First-principles data

Helium at an interstitial site in W [Im-3m] (helium pressure of 1 bar, provided no compound is formed) was studied in r²SCAN (remark: not checked against measurements), where its log10 of the solubility in He atoms per host atom (100 °C) equals -93.4, its log10 of the solubility in He atoms per host atom (400 °C) equals -54.2 and its log10 of the solubility in He atoms per host atom (800 °C) equals -36.0.